{"compound": "W3MoO12", "space_group": "I4mm", "system": "-1.2% uniaxial strain along [100]", "method": "GGA-PBEsol", "volume per atom [Å^3/atom]": 13.8}
{"compound": "AuBiS", "space_group": "P1", "system": "on the lattice of CuBiS", "method": "HSE06", "remark": "doubtful", "theoretical band gap [eV]": 0.27}